First-principles data

the Bethe-Salpeter equation (on r2SCAN's bands) predicts that Rb2CrO4 in Pnma has a total oscillator strength f_tot of the first bright exciton of 0.10 per nm³, an energy of the lowest singlet exciton relative to the lowest triplet of 438.8 meV, an oscillator strength of the first bright exciton along its strongest polarization direction of 0.3 per nm³, a BSE binding energy of the lowest singlet exciton of 3.162 eV, an energy offset ΔE of the lowest optically bright exciton from the lowest singlet state of 468 meV and an energy of the first non-dark singlet exciton relative to the lowest singlet of 447 meV. the Bethe-Salpeter equation (on r2SCAN's bands) predicts that K3VO3S in P21/m has a total oscillator strength f_tot of the first bright exciton of 0.71 per nm³, an energy of the lowest singlet exciton relative to the lowest triplet of 314.2 meV, an oscillator strength of the first bright exciton along its strongest polarization direction of 2.1 per nm³, a BSE binding energy of the lowest singlet exciton of 2.295 eV and an energy offset ΔE of the lowest optically bright exciton from the lowest singlet state of 403 meV. the Bethe-Salpeter equation (on r2SCAN's bands) gives K6Ti2O7 in P21/c a total oscillator strength f_tot of the first bright exciton of 0.17 per nm³, an energy of the lowest singlet exciton relative to the lowest triplet of 142.2 meV, an oscillator strength of the first bright exciton along its strongest polarization direction of 0.5 per nm³, a BSE binding energy of the lowest singlet exciton of 1.723 eV, an energy offset ΔE of the lowest optically bright exciton from the lowest singlet state of 385 meV and an energy of the first non-dark singlet exciton relative to the lowest singlet of 2 meV. the Bethe-Salpeter equation (on r2SCAN's bands) predicts that K2AgVS4 in Fddd has a total oscillator strength f_tot of the first bright exciton of 0.12 per nm³, an energy of the lowest singlet exciton relative to the lowest triplet of 148.3 meV, an oscillator strength of the first bright exciton along its strongest polarization direction of 0.4 per nm³, a BSE binding energy of the lowest singlet exciton of 0.949 eV, an energy offset ΔE of the lowest optically bright exciton from the lowest singlet state of 269 meV and an energy of the first non-dark singlet exciton relative to the lowest singlet of 235 meV. the Bethe-Salpeter equation (on r2SCAN's bands) predicts that LiOCN in R3m has a total oscillator strength f_tot of the first bright exciton of 0.54 per nm³, an oscillator strength of the first bright exciton along its strongest polarization direction of 0.8 per nm³ and an energy of the lowest singlet exciton relative to the lowest triplet of 850.8 meV. the Bethe-Salpeter equation (on r2SCAN's bands) gives CsHS in I4/m a total oscillator strength f_tot of the first bright exciton of 0.53 per nm³, an oscillator strength of the first bright exciton along its strongest polarization direction of 0.8 per nm³, a BSE binding energy of the lowest singlet exciton of 0.696 eV and an energy offset ΔE of the lowest optically bright exciton from the lowest singlet state of 138 meV. the Bethe-Salpeter equation (on r2SCAN's bands) predicts that Cs2AgScCl6 in Fm-3m has a total oscillator strength f_tot of the first bright exciton of 0.71 per nm³, an energy of the lowest singlet exciton relative to the lowest triplet of 212.0 meV, a BSE binding energy of the lowest singlet exciton of 0.991 eV and an energy offset ΔE of the lowest optically bright exciton from the lowest singlet state of 40 meV. the Bethe-Salpeter equation (on r2SCAN's bands) gives Cs2HgPdCl6 in I4/mmm a total oscillator strength f_tot of the first bright exciton of 1.27 per nm³, an energy of the lowest singlet exciton relative to the lowest triplet of 478.1 meV, an oscillator strength of the first bright exciton along its strongest polarization direction of 3.8 per nm³, a BSE binding energy of the lowest singlet exciton of 0.683 eV, an energy offset ΔE of the lowest optically bright exciton from the lowest singlet state of 412 meV and an energy of the first non-dark singlet exciton relative to the lowest singlet of 412 meV. the Bethe-Salpeter equation (on r2SCAN's bands) predicts that MgI2·2H2O in C2/m has a total oscillator strength f_tot of the first bright exciton of 1.47 per nm³, a BSE binding energy of the lowest singlet exciton of 0.480 eV and an energy offset ΔE of the lowest optically bright exciton from the lowest singlet state of 0.000 meV. the Bethe-Salpeter equation (on r2SCAN's bands) predicts that Ba3SrNb2O9 in P63/mmc has a total oscillator strength f_tot of the first bright exciton of 0.13 per nm³, an energy of the lowest singlet exciton relative to the lowest triplet of 95.5 meV, an oscillator strength of the first bright exciton along its strongest polarization direction of 0.2 per nm³, a BSE binding energy of the lowest singlet exciton of 1.170 eV, an energy offset ΔE of the lowest optically bright exciton from the lowest singlet state of 263 meV and an energy of the first non-dark singlet exciton relative to the lowest singlet of 263 meV. the Bethe-Salpeter equation (on r2SCAN's bands) predicts that Sr3Zr2O7 in I4/mmm has a total oscillator strength f_tot of the first bright exciton of 0.12 per nm³, an energy of the lowest singlet exciton relative to the lowest triplet of 4.5 meV, an oscillator strength of the first bright exciton along its strongest polarization direction of 0.2 per nm³, a BSE binding energy of the lowest singlet exciton of 0.396 eV, an energy offset ΔE of the lowest optically bright exciton from the lowest singlet state of 106 meV and an energy of the first non-dark singlet exciton relative to the lowest singlet of 89 meV. the Bethe-Salpeter equation (on r2SCAN's bands) predicts that Cs2LiNbS4 in P-1 has a total oscillator strength f_tot of the first bright exciton of 0.33 per nm³, an energy of the lowest singlet exciton relative to the lowest triplet of 248.8 meV, an oscillator strength of the first bright exciton along its strongest polarization direction of 1.0 per nm³, a BSE binding energy of the lowest singlet exciton of 1.377 eV and an energy offset ΔE of the lowest optically bright exciton from the lowest singlet state of 284 meV. the Bethe-Salpeter equation (on r2SCAN's bands) predicts that RbCO2N6 in P-1 has a total oscillator strength f_tot of the first bright exciton of 0.43 per nm³, an energy of the lowest singlet exciton relative to the lowest triplet of 654.7 meV, an oscillator strength of the first bright exciton along its strongest polarization direction of 1.3 per nm³, a BSE binding energy of the lowest singlet exciton of 2.278 eV, an energy offset ΔE of the lowest optically bright exciton from the lowest singlet state of 371 meV and an energy of the first non-dark singlet exciton relative to the lowest singlet of 0.000 meV. the Bethe-Salpeter equation (on r2SCAN's bands) predicts that YBr3 in R-3 has a total oscillator strength f_tot of the first bright exciton of 0.80 per nm³, an energy of the lowest singlet exciton relative to the lowest triplet of 77.1 meV, an oscillator strength of the first bright exciton along its strongest polarization direction of 1.2 per nm³, a BSE binding energy of the lowest singlet exciton of 1.211 eV and an energy offset ΔE of the lowest optically bright exciton from the lowest singlet state of 219 meV. the Bethe-Salpeter equation (on r2SCAN's bands) predicts that Sr2Ca4N3Cl3 in P-3m1 has a total oscillator strength f_tot of the first bright exciton of 0.64 per nm³, an energy of the lowest singlet exciton relative to the lowest triplet of 37.4 meV, an oscillator strength of the first bright exciton along its strongest polarization direction of 1.0 per nm³, a BSE binding energy of the lowest singlet exciton of 0.587 eV, an energy difference ΔE between the lowest bright exciton and the lowest singlet state of 38 meV and an energy of the first non-dark singlet exciton relative to the lowest singlet of 38 meV. the Bethe-Salpeter equation (on r2SCAN's bands) predicts that CsBiCdCl6 in P312 has a total oscillator strength f_tot of the first bright exciton of 2.88 per nm³, an energy of the lowest singlet exciton relative to the lowest triplet of 746.1 meV, an oscillator strength of the first bright exciton along its strongest polarization direction of 4.3 per nm³, a BSE binding energy of the lowest singlet exciton of 1.454 eV, an energy offset ΔE of the lowest optically bright exciton from the lowest singlet state of 0.000 meV and an energy of the first non-dark singlet exciton relative to the lowest singlet of 0.000 meV. the Bethe-Salpeter equation (on r2SCAN's bands) predicts that AgBiCdF6 in P-6 has a total oscillator strength f_tot of the first bright exciton of 0.33 per nm³, an energy of the lowest singlet exciton relative to the lowest triplet of 525.8 meV, an oscillator strength of the first bright exciton along its strongest polarization direction of 0.5 per nm³, a BSE binding energy of the lowest singlet exciton of 1.670 eV and an energy offset ΔE of the lowest optically bright exciton from the lowest singlet state of 1038 meV. the Bethe-Salpeter equation (on r2SCAN's bands) predicts that RbLi2Br3 in Immm has a total oscillator strength f_tot of the first bright exciton of 2.63 per nm³, an energy of the lowest singlet exciton relative to the lowest triplet of 89.8 meV, a BSE binding energy of the lowest singlet exciton of 0.650 eV and an energy offset ΔE of the lowest optically bright exciton from the lowest singlet state of 0.000 meV. the Bethe-Salpeter equation (on r2SCAN's bands) predicts that β-ZnC2O4 has a total oscillator strength f_tot of the first bright exciton of 0.13 per nm³, an energy of the lowest singlet exciton relative to the lowest triplet of 292.0 meV, an oscillator strength of the first bright exciton along its strongest polarization direction of 0.4 per nm³, a BSE binding energy of the lowest singlet exciton of 1.802 eV, an energy offset ΔE of the lowest optically bright exciton from the lowest singlet state of 334 meV and an energy of the first non-dark singlet exciton relative to the lowest singlet of 0.000 meV. the Bethe-Salpeter equation (on r2SCAN's bands) gives UO2F2 in R-3m a total oscillator strength f_tot of the first bright exciton of 1.14 per nm³, an energy of the lowest singlet exciton relative to the lowest triplet of 675.8 meV, a BSE binding energy of the lowest singlet exciton of 3.732 eV and an energy offset ΔE of the lowest optically bright exciton from the lowest singlet state of 2045 meV. the Bethe-Salpeter equation (on r2SCAN's bands) predicts that stibioclaudetite (SbAsO3) in P21/c has a total oscillator strength f_tot of the first bright exciton of 0.91 per nm³, an energy of the lowest singlet exciton relative to the lowest triplet of 457.9 meV, an oscillator strength of the first bright exciton along its strongest polarization direction of 2.7 per nm³, a BSE binding energy of the lowest singlet exciton of 0.465 eV and an energy offset ΔE of the lowest optically bright exciton from the lowest singlet state of 81 meV. the Bethe-Salpeter equation (on r2SCAN's bands) gives Cs2PbCl6 in Fm-3m a total oscillator strength f_tot of the first bright exciton of 0.62 per nm³, an energy of the lowest singlet exciton relative to the lowest triplet of 203.1 meV, a BSE binding energy of the lowest singlet exciton of 1.014 eV and an energy offset ΔE of the lowest optically bright exciton from the lowest singlet state of 416 meV. the Bethe-Salpeter equation (on r2SCAN's bands) gives KH4ClF4 in I41/a a total oscillator strength f_tot of the first bright exciton of 1.09 per nm³, an energy of the lowest singlet exciton relative to the lowest triplet of 306.6 meV, an oscillator strength of the first bright exciton along its strongest polarization direction of 3.3 per nm³, a BSE binding energy of the lowest singlet exciton of 2.071 eV, an energy offset ΔE of the lowest optically bright exciton from the lowest singlet state of 0.000 meV and an energy of the first non-dark singlet exciton relative to the lowest singlet of 0.000 meV. the Bethe-Salpeter equation (on r2SCAN's bands) gives Rb2KScBr6 in Fm-3m a total oscillator strength f_tot of the first bright exciton of 1.30 per nm³, an energy of the lowest singlet exciton relative to the lowest triplet of 106.6 meV, an oscillator strength of the first bright exciton along its strongest polarization direction of 1.3 per nm³, a BSE binding energy of the lowest singlet exciton of 1.794 eV, an energy offset ΔE of the lowest optically bright exciton from the lowest singlet state of 442 meV and an energy of the first non-dark singlet exciton relative to the lowest singlet of 442 meV. the Bethe-Salpeter equation (on r2SCAN's bands) gives TlAs4O6Br in P6/mmm a total oscillator strength f_tot of the first bright exciton of 6.21 per nm³, an energy of the lowest singlet exciton relative to the lowest triplet of 493.2 meV, an oscillator strength of the first bright exciton along its strongest polarization direction of 9.3 per nm³, a BSE binding energy of the lowest singlet exciton of 0.600 eV and an energy offset ΔE of the lowest optically bright exciton from the lowest singlet state of 0.000 meV. the Bethe-Salpeter equation (on r2SCAN's bands) predicts that ThP2S6 in P42/m has a total oscillator strength f_tot of the first bright exciton of 2.31 per nm³, an energy of the lowest singlet exciton relative to the lowest triplet of 88.2 meV, an oscillator strength of the first bright exciton along its strongest polarization direction of 3.5 per nm³, a BSE binding energy of the lowest singlet exciton of 0.668 eV and an energy offset ΔE of the lowest optically bright exciton from the lowest singlet state of 294 meV. the Bethe-Salpeter equation (on r2SCAN's bands) gives Cs2NaSbCl6 double perovskite in Fm-3m a total oscillator strength f_tot of the first bright exciton of 2.79 per nm³, an energy of the lowest singlet exciton relative to the lowest triplet of 1039.8 meV, an oscillator strength of the first bright exciton along its strongest polarization direction of 2.8 per nm³, a BSE binding energy of the lowest singlet exciton of 0.859 eV, an energy offset ΔE of the lowest optically bright exciton from the lowest singlet state of 0.000 meV and an energy of the first non-dark singlet exciton relative to the lowest singlet of 0.000 meV. the Bethe-Salpeter equation (on r2SCAN's bands) predicts that LiSr2NH2 in Pnma has a total oscillator strength f_tot of the first bright exciton of 0.48 per nm³, an energy of the lowest singlet exciton relative to the lowest triplet of 86.8 meV, an oscillator strength of the first bright exciton along its strongest polarization direction of 1.5 per nm³, a BSE binding energy of the lowest singlet exciton of 0.754 eV, an energy offset ΔE of the lowest optically bright exciton from the lowest singlet state of 155 meV and an energy of the first non-dark singlet exciton relative to the lowest singlet of 155 meV. the Bethe-Salpeter equation (on r2SCAN's bands) predicts that Na2MgSiS4 in C2 has a total oscillator strength f_tot of the first bright exciton of 0.21 per nm³, an energy of the lowest singlet exciton relative to the lowest triplet of 378.6 meV, an oscillator strength of the first bright exciton along its strongest polarization direction of 0.6 per nm³, a BSE binding energy of the lowest singlet exciton of 0.862 eV and an energy offset ΔE of the lowest optically bright exciton from the lowest singlet state of 0.000 meV. the Bethe-Salpeter equation (on r2SCAN's bands) gives Cs3SiS3 in C2/m a total oscillator strength f_tot of the first bright exciton of 0.37 per nm³, an energy of the lowest singlet exciton relative to the lowest triplet of 180.1 meV, an oscillator strength of the first bright exciton along its strongest polarization direction of 1.1 per nm³, a BSE binding energy of the lowest singlet exciton of 0.644 eV and an energy offset ΔE of the lowest optically bright exciton from the lowest singlet state of 0.000 meV. the Bethe-Salpeter equation (on r2SCAN's bands) predicts that Li3GaAl2O6 in P43212 has a total oscillator strength f_tot of the first bright exciton of 0.24 per nm³, an energy of the lowest singlet exciton relative to the lowest triplet of 158.0 meV, an oscillator strength of the first bright exciton along its strongest polarization direction of 0.4 per nm³, a BSE binding energy of the lowest singlet exciton of 0.816 eV, an energy offset ΔE of the lowest optically bright exciton from the lowest singlet state of 73 meV and an energy of the first non-dark singlet exciton relative to the lowest singlet of 73 meV. the Bethe-Salpeter equation (on r2SCAN's bands) predicts that claudetite (As2O3) in P21/c has a total oscillator strength f_tot of the first bright exciton of 4.38 per nm³, an energy of the lowest singlet exciton relative to the lowest triplet of 642.7 meV, an oscillator strength of the first bright exciton along its strongest polarization direction of 13.1 per nm³, a BSE binding energy of the lowest singlet exciton of 0.785 eV, an energy offset ΔE of the lowest optically bright exciton from the lowest singlet state of 0.000 meV and an energy of the first non-dark singlet exciton relative to the lowest singlet of 0.000 meV.